Simulation summary

Si(111) whose top-layer Si atoms each carry one H, etch step (*Si)3SiF + HCl(g) → (*Si)2SiClF + *SiH (HCl breaking the Si-Si back bond), in-plane supercell area: 1.15 nm2; transition-state theory on RPBE//r²SCAN+rVV10 (remark: r2SCAN+rVV10 missed its lab check on barriers); log10 of the rate of crossing the barrier in s⁻¹ (from the gas at 1 Torr, per free site, 25 °C): -31.2; log10 of the rate of crossing the barrier in s⁻¹ (from the gas at 1 Torr, per free site, 250 °C): -16.5; log10 of the rate of crossing the barrier in s⁻¹ (from the gas at 1 Torr, per free site, 600 °C): -8.6
α-cristobalite SiO₂(101) slab terminated by 4.9 single Si–OH groups per nm² of surface, etch step (*O)SiF3 + NH3(g) → *OH + SiF3(NH2)(g) (NH3 breaking the last Si-O back bond; once the site has reacted with 2 HF), lateral cell size: 1.63 nm²; transition-state theory on RPBE//r²SCAN+rVV10 (remark: r2SCAN+rVV10 missed its lab check on barriers; a higher saddle may lie on the way; a lower path may exist); log10 of the rate of crossing the barrier in s⁻¹ (from the gas at 1 Torr, per free site, 25 °C): -16.3; log10 of the rate of crossing the barrier in s⁻¹ (from the gas at 1 Torr, per free site, 250 °C): -8.7; log10 of the rate of crossing the barrier in s⁻¹ (from the gas at 1 Torr, per free site, 600 °C): -4.5; log10 of the rate constant of crossing the barrier in s⁻¹ (from the adsorbed state, 25 °C): -7.7; log10 of the rate constant of crossing the barrier in s⁻¹ (from the adsorbed state, 250 °C): 1.3